Calculated properties

Q: What does transition-state theory on rev-vdW-DF2//r2SCAN+rVV10 give for the reaction Hf(NEtMe)4 → C12H31HfN4* + H* (by C-H scission; Hf(NEtMe)4 = tetrakis(ethylmethylamido)hafnium) at a full inhibitor layer of acetylacetone (enol) (bound by Hacac → C5H7O2* + ½ H2; 2.5 per nm²), less one molecule per cell, on Ru (0001), bare (1.57 nm² surface unit cell, gas-phase pressure of 10 Pa) (remark: not checked against measurements; a product has no bond to the surface, and might desorb; assumes that the H is carried off; with estimated vibrations)?
A: The log10 of the net turnover frequency in s⁻¹ at 150 °C, neglecting competing reactions is -1.1, the log10 of the net turnover frequency in s⁻¹ at 250 °C, neglecting competing reactions is -2.3 and the log10 of the net turnover frequency in s⁻¹ at 350 °C, neglecting competing reactions is -3.0.

Q: What does transition-state theory on r2SCAN+rVV10 give for the reaction Ta(NtBu)(NMe2)3 → Ta(NtBu)(NMe2)2* + NMe2* (Ta(NtBu)(NMe2)3 = (tert-butylimido)tris(dimethylamido)tantalum) at a full inhibitor layer of butanethiol (bound by BuSH → C4H9* + S* + ½ H2; 2.7 per nm²) on W (110), bare (1.48 nm² surface unit cell, gas-phase pressure of 10 Pa) (remark: not checked against measurements; the inhibitors move aside, over an unknown barrier; the product can fall back, so it assumes a further step that takes 1 s; with estimated vibrations)?
A: The log10 of the net turnover frequency in s⁻¹ at 150 °C, neglecting competing reactions is -14.2, the log10 of the net turnover frequency in s⁻¹ at 250 °C, neglecting competing reactions is -15.1 and the log10 of the net turnover frequency in s⁻¹ at 350 °C, neglecting competing reactions is -15.7.

Task: estimate the transition-state theory on rev-vdW-DF2//r2SCAN+rVV10 result for the reaction CoCp(CO)2 → Co(C5H5)(CO)* + CO (CoCp(CO)2 = dicarbonyl(cyclopentadienyl)cobalt) on amorphous Si3N4 film surface with NH2 and NH site densities of 4.3 and 4.3 nm⁻², respectively (1.16 nm² surface unit cell, gas-phase pressure of 10 Pa) (remark: this method missed its lab check on sticking probabilities; a spin crossing wasn't calculated; its edge-sharing tetrahedra may be unusually reactive; its electronic state is in doubt; one patch of a glass that a learned potential made; the slab has a lower form; with estimated vibrations).
Answer: log10 of the net turnover frequency in s⁻¹ at 150 °C, neglecting competing reactions -13.5, log10 of the net turnover frequency in s⁻¹ at 250 °C, neglecting competing reactions -11.3, log10 of the net turnover frequency in s⁻¹ at 350 °C, neglecting competing reactions -9.8 and log10 of the net turnover frequency in s⁻¹ at 450 °C, neglecting competing reactions -8.7

Task: estimate the transition-state theory on optB88-vdW//r2SCAN+rVV10 result for the reaction AlMe2(OiPr) → C5H12AlO* + H* (by C-H scission; AlMe2(OiPr) = isopropoxodimethylaluminium) at a full inhibitor layer of butanethiol (bound by BuSH → C4H9S* + ½ H2; 6.1 per nm²), less one molecule per cell, on Cu (111), bare (1.48 nm² surface unit cell, gas-phase pressure of 10 Pa) (remark: not checked against measurements; an unconfirmed saddle; assumes that the H is carried off; the inhibitors move aside, over an unknown barrier; with estimated vibrations).
Answer: log10 of the net turnover frequency in s⁻¹ at 150 °C, neglecting competing reactions -7.5, log10 of the net turnover frequency in s⁻¹ at 250 °C, neglecting competing reactions -6.4 and log10 of the net turnover frequency in s⁻¹ at 350 °C, neglecting competing reactions -5.6

Q: What does transition-state theory on HSE06-D3(BJ)//r2SCAN+rVV10 give for the reaction O-[C4H12NSi]* + MoOCl4 → O-MoOCl3* + [C4H12NSi]Cl at a full inhibitor layer of bis(dimethylamino)dimethylsilane (bound by SiMe2(NMe2)2 + H* → SiC4H12N* + C2H7N; 1.8 per nm²), less one molecule per cell, on amorphous Al2O3 with 7.2 OH/nm² (1.11 nm² surface unit cell, gas-phase pressure of 10 Pa) (remark: not checked against measurements; an unconfirmed saddle; one patch of a glass that a learned potential made; other bonds change too; the slab has a lower form; with estimated vibrations)?
A: The log10 of the net turnover frequency in s⁻¹ at 250 °C, neglecting competing reactions is 4.0, the log10 of the net turnover frequency in s⁻¹ at 400 °C, neglecting competing reactions is 3.3 and the log10 of the net turnover frequency in s⁻¹ at 550 °C, neglecting competing reactions is 2.5.

Q: What does transition-state theory on r2SCAN+rVV10 give for the reaction [C6H12BO2]* + MoCl5 → Cl* + [C6H12BO2]MoCl4* at a full inhibitor layer of pinacolborane (bound by HBpin → BC6H12O2* + ½ H2; 2.6 per nm²) on Mo (110), bare (1.54 nm² surface unit cell, gas-phase pressure of 10 Pa) (remark: not checked against measurements; each molecule is taken to wait as the bound ion; from a constrained structure, not a true saddle; the adsorbed precursor is ionized, so this holds only at about one per cell; the final products' energy is unknown; with estimated vibrations)?
A: The log10 of the net turnover frequency in s⁻¹ at 250 °C, neglecting competing reactions is -22.1, the log10 of the net turnover frequency in s⁻¹ at 400 °C, neglecting competing reactions is -14.5 and the log10 of the net turnover frequency in s⁻¹ at 550 °C, neglecting competing reactions is -10.0.

Q: What does transition-state theory on rev-vdW-DF2//r2SCAN+rVV10 give for the reaction PhPO3H2 → C6H6O3P* + H* (by O-H scission, opening one of the surface's Si-O bonds; PhPO3H2 = phenylphosphonic acid) on methylated a-SiO2 (SiOCH model) with 2.8 Si-CH3 and 1.4 OH per nm² (1.45 nm² surface unit cell, gas-phase pressure of 10 Pa) (remark: this method missed its lab check on sticking probabilities; a lower path may exist; one patch of a glass that a learned potential made; the product can fall back, so it assumes a further step that takes 1 s; the slab may have a lower form; with estimated vibrations)?
A: The log10 of the net turnover frequency in s⁻¹ at 150 °C, neglecting competing reactions is -9.6, the log10 of the net turnover frequency in s⁻¹ at 250 °C, neglecting competing reactions is -10.5, the log10 of the net turnover frequency in s⁻¹ at 350 °C, neglecting competing reactions is -11.3 and the log10 of the net turnover frequency in s⁻¹ at 450 °C, neglecting competing reactions is -11.9.

Q: What does transition-state theory on optB88-vdW//r2SCAN+rVV10 give for the reaction Hf(NMe2)4 → HfC8H24N4(H)* (in which the surface's O-H bond parts, with what it took from the surface in brackets; Hf(NMe2)4 = tetrakis(dimethylamido)hafnium) at a full inhibitor layer of trimethoxy(phenyl)silane (bound by SiPh(OMe)3 + H* → SiC8H11O2* + CH4O; 2.5 per nm²) on amorphous HfO2 with 6.7 OH/nm² (1.19 nm² surface unit cell, gas-phase pressure of 10 Pa) (remark: not checked against measurements; a product has no bond to the surface, and might desorb; a surface atom is drawn up, over an unknown barrier; an unconfirmed saddle; one patch of a glass that a learned potential made; the product can fall back, so it assumes a further step that takes 1 s; with estimated vibrations)?
A: The log10 of the net turnover frequency in s⁻¹ at 150 °C, neglecting competing reactions is -28.1, the log10 of the net turnover frequency in s⁻¹ at 250 °C, neglecting competing reactions is -26.7 and the log10 of the net turnover frequency in s⁻¹ at 350 °C, neglecting competing reactions is -25.7.